Calculated properties

compound	system	functional	remark	result
bare (001) surface of C54-TiSi$_2$	surface Ti atom (bonded to H and 8 Si; level with the adsorbate-free surface's top heavy atom) beside adsorbed atomic H, θ = 0.64 nm⁻²	r2SCAN ΔSCF on r2SCAN+rVV10 geometries	its lab check passed, but had no case like this; the thin slab distorts; the surface is metastable, as it has a lower form	core-level Ti 2p3/2 binding-energy shift (relative to the substrate's own line) 0.51 eV; initial-state part of the Ti 2p3/2 shift (relative to the substrate's own line) 0.81 eV; final-state (screening) part of the Ti 2p3/2 shift (relative to the substrate's own line) -0.30 eV
clean TiN(100) surface	surface Ti atom (bonded to 5 N, and to F of the adsorbate; 0.1 Å above the adsorbate-free surface's top heavy atom; one of 2 alike) beside reacted XeF2 (split into Xe (on Ti) and 2 × F (on Ti)), θ = 0.86 nm⁻²	PBEsol ΔSCF on r2SCAN+rVV10 geometries	its lab check passed, but had no case like this; other products may be lower	core-level Ti 2p3/2 binding-energy shift (relative to the substrate's own line) 0.80 eV